Compound, Symmetry, Case, Functional, Remark, Result
tetragonal Pb2HfTiO6, "P4mm, #99", +1% (001) biaxial strain, PBEsol, -, volume 13.4 Å³ per atom
HfTiNbN3, Imm2, -, PET-MAD-S 1.6 (machine-learned potential), -, lowest optical phonon at the zone centre (negative if imaginary) -56.75 cm⁻¹
monoclinic SnSi3C2Ge2, "Pm, #6", -, PBEsol, -, volume 15.5 Å³ per atom
CrSe2O6, P21/c, -, r²SCAN, -, calculated band gap 0.25 eV
orthorhombic Zn4SeTe3, "Pmm2, #25", -, PET-OMAD-S+D3(BJ) (machine-learned potential), -, volume 25.6 Å³ per atom
trigonal Cd3Zn3STe5, "P3m1, #156", -, PET-OMat-S+D3(BJ) (machine-learned potential), -, formation energy -0.40 eV per atom
monoclinic Mo3ReS6Se2, "Cm, #8", -, PBE+D3(BJ), -, formation energy -0.78 eV per atom
Rb3As5O9, P31m, -, PBEsol, -, bulk modulus 15 GPa
orthorhombic SrNbO3, "Imma, #74", -, r²SCAN, doubtful: it includes the strain energy of another functional's geometry, energy relative to the Pm-3m structure -9.08 meV/atom
hexagonal AlB2N3, "P63/mmc, #194", at 3 gigapascals, PBEsol+D3(BJ), -, mean electron effective mass 0.52 electron masses
rhombohedral CdSiN2, "R3m, #160", -, PBE, -, volume 12.5 Å³ per atom
tetragonal MnCd3, "P4/mmm, #123", applied [100]–[001] shear of +0.75%, PBE, -, net magnetic moment 0.00 μB per atom